First-principles data

VZrHfO6 (space group P3m1) / SevenNet-0 (machine-learned potential) (remark: without LO-TO splitting) / highest Γ-point phonon frequency: 595 cm^-1